Simulation summary

Ni3S2(10-11) deposited on DyH2(110) by r2SCAN+rVV10 => ideal work of separation (W_sep) 1.72 J m⁻², shortest interatomic distance across the interface 1.66 angstrom, work function difference (Ni3S2 minus DyH2) 2.95 eV
film of TiW(111) [bcc (111)] on ZrSe2(0001) by r2SCAN+rVV10 with HSE06 band edges (remark: this method failed a lab check: a barrier's change between two metals on one substrate) => Schottky barrier height for electrons 0.13 eV, Schottky barrier height for holes 0.71 eV